crystal	case	functional	remark	result
hydrogen interstitial (H_i) in amorphous InGaZnO4	Fermi energy at EC, chemical potential set by ½H2	DD-PBE0	a learned potential made the glass; not checked against measurements; some of its traps are shallow in r2SCAN, and may ionise in a larger cell	formation energy standard deviation among defect sites, charge -1 0.37 eV
an O vacancy in amorphous In-Ga-Zn oxide (In:Ga:Zn = 10:1:1)	Fermi level at the conduction band minimum, against ½O2	r²SCAN	a learned potential made the glass; not checked against measurements; some of its traps are shallow in r2SCAN, and may ionise in a larger cell	formation energy standard deviation among defect sites, charge 0 0.43 eV
substitutional N on the O site in amorphous In-Ga-O (In:Ga = 3:1)	EF = E_CBM, μ referenced to ½N2 and ½O2	DD-PBE0	a learned potential made the glass; not checked against measurements, and a related check on crystals missed; a single hole may be bound too weakly	formation energy standard deviation among defect sites, charge 0 0.18 eV
fluorine incorporated in place of oxygen in an amorphous oxide of In, Ga and Zn in the atomic ratio 5:1:6	EF = E_CBM, μ referenced to ½F2 and ½O2	DD-PBE0	a learned potential made the glass; not checked against measurements; some sites trap no further electrons; some of its traps are shallow in r2SCAN, and may ionise in a larger cell	formation energy standard deviation among defect sites, charge -1 0.59 eV
O vacancy occupied by a single H atom in amorphous In-Sn-Zn-O (In:Sn:Zn = 3:1:2)	EF = E_CBM, μ referenced to ½O2 and ½H2	DD-PBE0	a learned potential made the glass; not checked against measurements; some of its traps are shallow in r2SCAN, and may ionise in a larger cell	formation energy standard deviation among defect sites, charge -1 0.84 eV
interstitial H in amorphous In2O3	Fermi level at the conduction band minimum, against ½H2	HSE	a learned potential made the glass; not checked against measurements; some of its traps are shallow in r2SCAN, and may ionise in a larger cell	formation energy standard deviation among defect sites, charge -1 0.50 eV
oxygen vacancy in amorphous In–Zn–O (In:Zn = 1:2)	Fermi energy at EC, chemical potential set by ½O2	DD-PBE0	a learned potential made the glass; not checked against measurements	formation energy standard deviation among defect sites, charge +2 0.67 eV
O vacancy occupied by a single H atom in amorphous In-Ga-Zn-O (In:Ga:Zn = 5:1:3)	EF = E_CBM, μ referenced to ½O2 and ½H2	HSE06 (relaxed in HSE06)	a learned potential made the glass; not checked against measurements; some of its traps are shallow in r2SCAN, and may ionise in a larger cell	formation energy standard deviation among defect sites, charge -1 0.36 eV
chlorine incorporated in place of oxygen in an amorphous oxide of In, Ga and Zn in the atomic ratio 1:1:4	EF = E_CBM, μ referenced to ½Cl2 and ½O2	r²SCAN	a learned potential made the glass; not checked against measurements; some of its traps are shallow in r2SCAN, and may ionise in a larger cell	formation energy standard deviation among defect sites, charge -1 0.62 eV
interstitial H in amorphous In-Ga-Zn oxide (In:Ga:Zn = 3:1:1)	Fermi level at the conduction band minimum, against ½H2	HISS	a learned potential made the glass; not checked against measurements	formation energy standard deviation among defect sites, charge +1 0.25 eV; std. dev. of ΔEf among defect sites (charge state -1, only hydride sites kept at -1) 0.28 eV
Cl on O's site in amorphous In-Ga-Zn oxide (In:Ga:Zn = 2:2:1)	Fermi level at the conduction band minimum, against ½Cl2 and ½O2	r²SCAN	a learned potential made the glass; not checked against measurements	formation energy standard deviation among defect sites, charge +1 0.72 eV
amorphous indium zinc oxide (In:Zn = 1:1 in atomic ratio) with interstitial oxygen	Fermi energy at EC, chemical potential set by ½O2	HISS	a learned potential made the glass; not checked against measurements, and a related check on crystals missed	formation energy standard deviation among defect sites, charge 0 0.19 eV; formation energy standard deviation among defect sites, charge -2 0.28 eV